Bi₂CeLi₂Na [P3̄m1]
functional: r2SCAN+rVV10
hole mass (in the ab plane): 1.6 m_e
hole mass (along c): 0.22 m_e

GdBaSi₄N₇ [P6₃mc]
functional: r²SCAN
hole mass (in the ab plane): 6.2 m_e
hole mass (along c): 0.81 m_e

Ir₃Ta₂MgSb₃ [Cc]
functional: r²SCAN
hole mass (at 5° from c): 0.72 m_e
hole mass (at 5° from the normal to the bc plane): 5.9 m_e
hole mass (along b): 7.9 m_e

KAgN₂O₆ [P2₁/c]
functional: r²SCAN
hole mass (along b): 6.2 m_e
hole mass (at 2° from a): 13 m_e

C₇H₇N₃O₆ [P1̄]
functional: r2SCAN+rVV10
hole mass (at 4° from a): 1.8 m_e
hole mass (at 4° from the normal to the ab plane): 16 m_e

CdBaGeS₄ [Fdd2]
functional: r2SCAN+rVV10
hole mass (along c): 2.4 m_e
hole mass (along b): 3.8 m_e
hole mass (along a): 6.1 m_e

UCs₂I₅Br [Cm]
functional: r2SCAN+U
hole mass (along c): 1.9 m_e
hole mass (along b): 8.2 m_e
hole mass (normal to the bc plane): 28 m_e

GeClF₃ [P2₁]
functional: r2SCAN+rVV10
hole mass (along c): 8.0 m_e
hole mass (along b): 9.9 m_e

VBeKSe₃ [Cmcm]
functional: r²SCAN
hole mass (along a): 0.45 m_e
hole mass (along c): 2.4 m_e
hole mass (along b): 7.7 m_e

GaMn₂ZnO₆ [P1]
functional: r2SCAN+U
hole mass (at 19° from the normal to the ac plane): 0.62 m_e
hole mass (at 10° from [1−10]): 1.3 m_e
hole mass (at 20° from [10−1]): 4.1 m_e

Rb₃H₂I [P3̄m1]
functional: r2SCAN+rVV10
hole mass (in the ab plane): 3.3 m_e
hole mass (along c): 2.1 m_e

Gd2MgCoO6 [R-3]
functional: r2SCAN+U
hole mass (in the ab plane): 4.4 m_e
hole mass (along c): 0.71 m_e